Calculated properties

HSE06 hybrid DFT predicts that W replacing Hf paired with Al replacing Zr in ZrHfO4 in No. 7 (polar orthorhombic phase, Hf and Zr in alternate (001) planes, charge 0, spin 1/2, about C1 symmetry, nucleus: Hf with 7 O at 2.03 to 2.35 Å, 3.51 Å from the atom with the most spin) (remark: hardly checked against measurements for such a metal; the isotropic part lacks core polarization) has a ¹⁷⁷Hf Fermi contact hyperfine interaction of 17.2 MHz and a dipolar ¹⁷⁷Hf hyperfine coupling constant T (A∥ = a_iso + 2T) of 0.80 MHz.

DD-PBE0 on HSE06 geometries gives Li in an interstitial position paired with In replacing Hf in monoclinic HfO2 in No. 14 (charge +1, spin 1/2, about C1 symmetry, nucleus: Hf with 7 O at 2.07 to 2.19 Å, 2.16 Å from the atom with the most spin) (remark: the isotropic part lacks core polarization) a ¹⁷⁷Hf Fermi contact hyperfine interaction of -20.0 MHz and a dipolar ¹⁷⁷Hf hyperfine coupling constant T (A∥ = a_iso + 2T) of -0.73 MHz.